LaZn3As3 (space group Pnma), As on Zn's site, site 4c at 0.05 0.25 0.77 by r2SCAN with HSE06 band edges (remark: further charges may be stable) -> donor level (+1/0) above E_v 0.44 eV, donor ionization energy (+1/0) 0.01 eV
Sr2TiMoO6(100) surface (space group C2/m), outermost layer 2 O, subsurface Sr2TiMoO2, from the bulk band edges by DFT-HSE06 -> IP 4.76 eV
CdZnTe (25.7% Cd) (space group F-43m), random solid solution by r2SCAN+rVV10 -> average Cd–Te nearest-neighbor distance 2.80 Å, average Zn–Te nearest-neighbor distance 2.64 Å
Sr3Mn2O8 (space group R-3m), (01-15) surface, ending in O over 2 O by r2SCAN+U -> height of occupied surface states above the valence-band maximum (VBM) 0.21 eV, scalar surface stress ½ Tr f (positive if tensile) 1.1 N/m
monoclinic Ag2CO3, vacant Ag site (Va_Ag) by r2SCAN with HSE06 band edges -> acceptor ionization energy (0/−1) 0.11 eV, acceptor level (0/−1) below E_c 1.77 eV
AgIn0.733Rh0.267O2 (space group R-3m), random solid solution by DFT-r2SCAN -> volume 14.2 Å3/atom
In3SbS6(101) surface (space group P21/m), outermost layer half a layer of Sb, subsurface 3 S by r2SCAN+rVV10 -> scalar surface stress ½ Tr f (positive if tensile) 0.2 N/m
AgAl5Se8(001) surface (space group P-42m), outermost layer half a layer of Ag, subsurface 2 Se by r2SCAN+rVV10 -> γ_surf 0.37 J m⁻²
α-quartz SiO2 (space group P3221), pair made of a vacant Si site and a S substitutional on O (Va_Si–S_O) by DFT-HSE06 (remark: S_O–v_Si(-4) may not be converged) -> transition level (−2/−4) above E_v 6.92 eV, transition level (−2/−4) below E_c 0.86 eV
ordered Mg0.25Cd0.75O (space group P-43m), In substitutional on Cd (In_Cd), optimal growth conditions for forming the defect by r2SCAN with HSE06 band edges (remark: Its formation energy is below zero at every Fermi level, so either the crystal takes up this defect in bulk, or a competing phase that would limit it isn't listed) -> formation energy with the Fermi level at midgap -1.46 eV
Ag2TiF6 (space group P42/mnm), Al substitutional on Ti (Al_Ti) by DD-RSH-CAM (remark: further charges may be stable) -> acceptor ionization energy (0/−1) 2.67 eV, acceptor level (0/−1) below E_c 4.86 eV
Hf2Al3 (space group Fdd2), neutral vacant Al site (Va_Al), Wyckoff position 8a at (0, 0, 0.13), Al-rich limit by DFT-r2SCAN -> unrelaxed defect formation energy 2.81 eV
Ba2Ru7O18(010) surface (space group P-1), outermost layer half a layer of RuO2, subsurface O by DFT-r2SCAN -> γ_surf 1.04 J m⁻²
monoclinic HfO2 (space group P21/c), N on O's site next to interstitial Li by DFT-r2SCAN -> metastable transition level (+4/+3) above E_v 0.33 eV, metastable double donor level (+2/+1) above E_v 0.50 eV, metastable donor level (+1/0) above E_v 0.74 eV, metastable acceptor ionization energy (0/−1) 4.83 eV
Sr2Cu3(001) surface (space group Cmcm), outermost layer Sr2Cu3, subsurface Sr2Cu3 by DFT-r2SCAN -> scalar surface stress ½ Tr f (positive if tensile) 0.6 N/m
AgZnInTe3(010) surface (space group Cm), outermost layer AgZnInTe3, subsurface AgZnInTe3, from the bulk band edges by r2SCAN+rVV10 -> IP 4.95 eV
Bi3O2Se3(101) surface (space group I4/mmm), outermost layer Bi, subsurface O, Se and Bi by r2SCAN+rVV10 -> Δz of surface Bi (positive away from the slab center) -0.40 Å
ordered ZnTe0.5Se0.5 (space group P-4m2), native Se interstitial (Se_i), optimal growth conditions for forming the defect by r2SCAN+rVV10 with HSE06 band edges (remark: further charges may be stable) -> formation energy with the Fermi level at midgap 2.15 eV
Ba6NiPd2 (space group C2/m) by r2SCAN+rVV10 -> exfoliation energy per unit area 33.2 meV Å⁻², exfoliation energy E_exf 198 meV/atom, single-layer electronic density of states at the Fermi energy 0.85 per eV per atom, monolayer work function 2.36 eV, net magnetic moment of the monolayer 0.40 μB per formula unit
alpha-Al2O3 (space group R-3c), pair made of a vacant O site and a La substitutional on Al (Va_O–La_Al) by PBE0 -> association energy for La_Al⁰ + Va_O⁺² -> (La_Al–Va_O)⁺² (positive means attraction) 2.61 eV, association energy for La_Al⁰ + Va_O⁺¹ -> (La_Al–Va_O)⁺¹ (positive means attraction) 1.86 eV, association energy for La_Al⁰ + Va_O⁰ -> (La_Al–Va_O)⁰ (positive means attraction) 1.23 eV, association energy for La_Al⁰ + Va_O⁻¹ -> (La_Al–Va_O)⁻¹ (positive means attraction) 2.16 eV, association energy for La_Al⁰ + Va_O⁻² -> (La_Al–Va_O)⁻² (positive means attraction) 2.07 eV
sulvanite Cu3VS4, Mo substitutional on vanadium (Mo_V), optimal growth conditions for forming the defect by r2SCAN with HSE06 band edges (remark: further charges may be stable) -> formation energy with the Fermi level at midgap 0.37 eV
BiBO3 (space group P21/c), native O interstitial (O_i), optimal growth conditions for forming the defect by r2SCAN with HSE06 band edges (remark: further charges may be stable) -> charge-state 0 formation energy (E_F at the VB maximum) 2.50 eV, charge-state -1 formation energy (E_F at the VB maximum) 3.16 eV, charge-state -2 formation energy (E_F at the VB maximum) 4.47 eV
TaIrTe4 (space group Pmn21) by r2SCAN+rVV10 -> shortest interlayer contact 3.86 Å
Ru0.5Ni0.5Si (space group P213), random solid solution by DFT-r2SCAN (remark: Its Ni was calculated without spin, though such an ion may have a moment. In our three tests the state with spin was the lower, so these values may be a wrong state's) -> mean nearest-neighbour Ru–Ru distance 2.88 Å, average Ru–Ni nearest-neighbor distance 2.82 Å, average Ru–Si nearest-neighbor distance 2.47 Å, mean nearest-neighbour Ni–Ni distance 2.75 Å, average Ni–Si nearest-neighbor distance 2.45 Å